We ran PET-MAD-S 1.6 (machine-learned potential) on defect chalcopyrite ZnAl2Te4 and found that its energy relative to the P-42m structure is -9.56 meV/atom.